Computed values

CaMgZn2Ga2 (P-3m1)
functional: r2SCAN
interband ε$_2$ at 3 eV: 15
interband ε$_2$ at 5 eV: 6.3

LaAgZn$_2$ (Fm-3m)
functional: r2SCAN
La 5d PDOS per atom integrated over occupied states: 3.4
band center ε_5d − E$_F$ of occupied La states: -1.89 eV
La 4f PDOS per atom integrated over occupied states: 0.2
band center ε_4f − E$_F$ of occupied La states: -1.56 eV
Ag 4d PDOS per atom integrated over occupied states: 9.8
band center ε_4d − E$_F$ of occupied Ag states: -4.62 eV

Mn$_2$Co$_4$GaGe (R-3m)
functional: r2SCAN
nearest-neighbour Co–Ge distance: 2.44 angstrom
nearest-neighbour Mn–Co distance: 2.44 angstrom
nearest-neighbour Co–Ga distance: 2.47 angstrom

Hf2FeGa (P4/mmm)
functional: r2SCAN
CIE 1976 lightness: 78
a* value: -3
b* (CIELAB color): 2
colour coordinate C* (CIELAB): 3

SrCu$_3$Si (Imma)
functional: r2SCAN
Cu 3d PDOS per atom integrated over occupied states: 9.8
band center ε_3d − E$_F$ of occupied Cu states: -3.43 eV
Si 3p PDOS per atom integrated over occupied states: 3.8
band center ε_3p − E$_F$ of occupied Si states: -3.35 eV

C6H7Br2N (P21/c)
functional: HSE06
calculated direct band gap: 3.67 eV
calculated band-gap energy (incl. SOC): 3.59 eV

EuTl3 (Pm-3m)
functional: r2SCAN
E$_{form}$: -0.34 eV/atom

DyCd2 (P6/mmm)
functional: r2SCAN
modulus of elasticity in shear: 34.8 GPa
Young's modulus E: 88.1 GPa
transverse contraction ratio: 0.26
density: 8.93 g/cm3
bulk modulus of elasticity: 59.6 GPa
universal anisotropy factor A$_U$: 0.49

Sc$_2$Rh$_2$Ga$_3$ (C2/m)
functional: r2SCAN
remark: metallic, and in good metals electrons carry most of the heat
B/G: 2.58
longitudinal sound velocity v$_L$: 5.12 km/s
shear-wave speed c$_s$: 2.59 km/s
mean sound velocity v$_m$: 2.90 km/s
θ$_D$: 338 K
minimum lattice thermal conductivity: 0.88 W/m-K

Eu$_3$FeO$_6$ (Cmc2$_1$)
functional: r²SCAN+U
valence-band effective DOS at 300 K: 9.2e+19 per cm³
energy separation to the next valence band of the same spin: 0.07 eV
energy offset to the valence-band maximum of the other spin channel: 0.60 eV

Ca$_2$AlTaO$_6$ (I4/m)
functional: r2SCAN
E(VB) − E(VB−1): 0.00 eV

KCr4O8 (I4/m)
functional: r²SCAN+U
B$_0$: 156 GPa